Simulation summary

PtAl in P2<sub>1</sub>3 / PBEsol on rescaled r2SCAN geometries / bulk DOS at the Fermi level: 0.149 states/(eV atom)
NbP in I4<sub>1</sub>md / PBEsol on rescaled r2SCAN geometries / bulk DOS at the Fermi level: 0.0484 states/(eV atom)